[mTASK] TiTaWRu(110) surface in #99, film 8.9 angstroms in thickness: theoretical E_gap = 0.0 eV
[HSE06] YCoF5 in #15, point defect O_F (2-fold site), 1/20 substitution: theoretical E_gap (HOMO-LUMO) = 3.119 eV, total spin moment per cell = 13 μ_B, largest on-site spin moment = 2.943 μ_B
[HISS] Au3Cu13 in Amm2, Ga substituting for Au (next to 2 Au and 10 Cu), 1 in 6: D(E) averaged from about 0.4 eV below to about 0.4 eV above EF = 0.205 states/eV per atom
[PBEsol] Hf2MoPd in #225: min. optical phonon freq. at Γ (imag. as negative) = 148.9 1/cm
[r²SCAN] Y3IrO(100) surface in #63, film 3.7 angstroms in thickness: average nearest-neighbor distance ⟨dNN⟩ = 2.384 angstrom, film thickness (nucleus to nucleus) = 2.761 angstrom, closest atom–atom distance = 2.238 angstrom
[PET-OMAD-S (machine-learned potential)] Pb2AuI7 in P-1: GH = 6.84 GPa, Hill-averaged Young's modulus = 17.29 GPa, νH = 0.264, polycrystalline longitudinal elastic wave velocity vl = 1.804 km/s, speed of sound (shear waves, polycrystal) = 1.022 km/s, Debye temperature from elastic constants = 100.6 K
[LDA] LiYW2O8 in P2/c, Pb substituting for Li, 1 in 4 (remark: doubtful: the moment doesn't fit the electron count, so bands are partly filled on this k-mesh): theoretical widest DOS gap near the Fermi level EF = 2.588 eV, theoretical E_gap (HOMO-LUMO) = 0.000 eV
[RS-DDH] Rb2MnF5 in #123, point defect H_i^×, supercell size: 32 atoms: theoretical E_gap (HOMO-LUMO) = 1.026 eV, total spin moment per cell = 1 μ_B, largest on-site spin moment = 4.226 μ_B
[PET-OMat-S (machine-learned potential)] Ca3Ni4In4 in #217: GH = 22.03 GPa, Hill-averaged Young's modulus = 59.42 GPa, elastic constant C11 = 84.28 GPa, elastic constant C12 = 56.09 GPa, elastic constant C44 = 29.71 GPa, νH = 0.349
[r²SCAN] MgCoCrS4 in Imma, Al substituting for Cr, 1 in 4: a-axis length = 7.035 angstrom, lattice parameter b = 7.065 angstrom, c-axis lattice parameter = 9.985 angstrom, average of the 6 shortest interatomic distances from the doping site = 2.398 angstrom, relative variation of the volume per atom = -0.018 %
[vdW-DF3-opt1] Cu5Zn6 in #71: D(E) averaged from about 0.4 eV below to about 0.4 eV above EF = 0.269 states/eV per atom
[PET-OMat-S (machine-learned potential)] Hf3ZrNi4Ge4 in Pm: bulk modulus = 152 GPa
[PBEsol] K2Li4LuScSb4 in C2/m: formation energy from the elements = -0.7 eV/atom
[PBEsol] WRh, (110) film, about 8 Å thick ({100} on the underlying cubic axes), with Co for the outermost Rh: WF = 4.5 eV
[vdW-DF3-opt1] LaY2Ni4Zn2 in C2/m, (010) surface, 6.2 Å film (remark: doubtful: it includes the strain energy of another functional's geometry): specific surface energy = 1.5 J m⁻²
[HSE06] Pb2CdS3(001) surface in #71, film 18.2 angstroms in thickness: theoretical E_gap = 1.2 eV
[optB88-vdW] Y2Ge3(001) surface in #71, film 4.2 angstroms in thickness (remark: doubtful: it includes the strain energy of another functional's geometry): specific surface energy = 1.9 J m⁻²
[HSE06] Ti2NbVO8 in Immm: theoretical E_gap (HOMO-LUMO) = 2.097 eV, largest on-site spin moment = 1.620 μ_B
[PBEsol] YCo2BGe, (100)-oriented slab, thickness ≈ 7 Å, indices referred to the ordered cell, Cu substituted for the outermost Co: D(E) averaged from about 0.2 eV below to about 0.2 eV above EF = 0.709 states/eV per atom
[PET-OMat-S (machine-learned potential)] Ca3Mg4Sc in P4/mmm, Ba substituting for Ca (next to 5 Ca, 8 Mg and 1 Sc), 1 in 12: substitution energy E_sub = 0.3 eV
[OFR2] TaMo2Se3S3 in #8: D(E) averaged from about 0.4 eV below to about 0.4 eV above EF = 0.333 states/eV per atom
[r²SCAN] Au5Ag2Al(100) surface in #55, film 14.0 angstroms in thickness (remark: doubtful): D(E) averaged from about 0.2 eV below to about 0.2 eV above EF = 0.235 states/eV per atom
[BEEF-vdW] LaLuCu2O6 in #155 (remark: doubtful: the cell and its end members may not have kept one structure): mixing enthalpy with respect to R-3c LaCuO3 and R-3c LuCuO3 = 12.63 meV atom⁻¹
[PBEsol] LaPtGeSi in #11, point defect Al_Ge, 1/8 substitution: substitution energy E_sub = 0.3 eV